With GFN1-xTB (tight binding), we obtain for CN2Ti3 (space group P-3m1) a lowest optical phonon frequency at Γ (imaginary shown as negative) of 122.2 1/cm.
With vdW-DF2, we obtain for Cl4MnNi (space group P4/nbm) a largest single-site spin moment (m_max) of 4.567 μB.